Within DFT-PBEsol, AgAs3O6 in P2/m is found to have a ΔE_f of -0.65 eV per atom.

Within DFT (LDA), SnCd2Cs2Te4 in C2/m (remark: doubtful: it includes the strain energy of another functional's geometry) is found to have a ΔE_f of -0.61 eV per atom.

Within DFT-PBEsol, Ga2AlNP2 in P3m1 is found to have a ΔE_f of -0.37 eV per atom.

Within HSE06+D3(BJ), La4TeSe3Cl4 in Fmm2 (remark: doubtful: it relaxed to a cell whose proportions differ from the given one's by over 8%) is found to have a ΔE_f of -2.34 eV per atom.

Within DFT-HSE06, Ti4CuAg in P4/mmm (remark: doubtful: it includes the strain energy of another functional's geometry) is found to have a ΔE_f of -0.07 eV per atom.

Sc4Zn3Ga in R-3m was studied in PET-MAD-S 1.6 (machine-learned potential), where its ΔE_f equals -0.50 eV per atom.

Within DFT (LDA), Al2In3Sb2As3 in R3m (remark: doubtful: it includes the strain energy of another functional's geometry) is found to have a ΔE_f of -0.17 eV per atom.

In3Ga2As2Sb3 in R3m was studied in PET-MAD-S 1.6+D3(BJ) (machine-learned potential), where its ΔE_f equals -0.26 eV per atom.

YKSe2 in P-3m1 was studied in DFT-r2SCAN, where its ΔE_f equals -2.03 eV per atom.

Within DFT-r2SCAN, Ga4P2BiSb in P-4m2 is found to have a ΔE_f of -0.22 eV per atom.

InSn2N in R-3m was studied in DFT-PBEsol, where its ΔE_f equals 0.20 eV per atom.

GaHg2AgTe4 in I-42m was studied in SG4, where its ΔE_f equals -0.15 eV per atom.

Within SOGGA, Zr2ScN3 in P-3m1 is found to have a ΔE_f of -2.03 eV per atom.

Within PET-OMAD-S (machine-learned potential), Ga3ZnLa in I4mm is found to have a ΔE_f of -0.48 eV per atom.

Ir3Si2Al in P4/mmm was studied in r²SCAN+SOC, where its ΔE_f equals -0.55 eV per atom.

Within rVV10, Ge2BiSbS5 in R3m is found to have a ΔE_f of -0.38 eV per atom.